DFT results

Q: What does r²SCAN give for Pt8Pd2ZnHg (I4/mmm, No. 139) (same cell size and shape as Pt8Ni2ZnHg) (remark: without LO-TO splitting)?
A: The highest phonon wavenumber at q = 0 (without LO–TO splitting) is 227 cm-1.

Q: What does r²SCAN give for Mg2Zn3S3Se2 (R3m)?
A: The min. optical phonon freq. at Γ (imag. as negative) is 39.27 cm-1.

Task: estimate the LDA+U result for MnPtH6 (R-3, No. 148).
Answer: net magnetization 0.00 μB per atom

Q: What does evGW@r2SCAN give for Rb4HCl2Br (P2/m, No. 10) (-0.5% uniaxial strain parallel to [100])?
A: The computed band gap Eg is 6.98 eV.

Task: estimate the r2SCAN+rVV10 result for SnSe2 (R-3m).
Answer: min. optical phonon freq. at Γ (imag. as negative) 110.5 cm-1

Q: What does PET-MAD-S 1.6 (machine-learned potential) give for BeHg2Zn2Te5 (R3m, No. 160)?
A: The bulk modulus is 44 GPa.

Q: What does PET-OMAD-S+D3(BJ) (machine-learned potential) give for CNH6F (R3m, No. 160) (remark: without LO-TO splitting)?
A: The highest phonon wavenumber at q = 0 (without LO–TO splitting) is 3035 cm-1.

As measured, Sc2Se3 (Fddd) has a band gap of 2.13 eV.
Q: What does GW (G0W0@r2SCAN) give for Sc2Se3 (C2/c, No. 15)?
A: The computed band gap Eg is 1.79 eV.

Task: estimate the GGA-PBEsol result for Sc2SiGeO7 (Cm).
Answer: min. optical phonon freq. at Γ (imag. as negative) 109.6 cm-1, mean electronic dielectric constant ε∞ 3.735 and directionally averaged long-wavelength refractive index 1.933

Task: estimate the r2SCAN+D3(BJ) result for 4H-SnS2 (P63mc) (-1.2% uniaxial strain along [11-20]).
Answer: average volume per atom 22.9 A^3/atom

Task: estimate the PET-OMat-S (machine-learned potential) result for MgHgSn2As4 (I-4, No. 82).
Answer: bulk modulus 45 GPa

Task: estimate the LDA result for Si2Te3S (Cm, No. 8).
Answer: maximum phonon frequency at Γ (simulation cell) 515.8 cm-1